Simulation summary

crystal	symmetry	system	method	density of electronic states g(E) within roughly 0.2 eV on either side of the Fermi level [states/eV per atom]
Sc2Hf5N3	#166	on the lattice of Hf5Tl2N3	DFT-PBEsol	0.712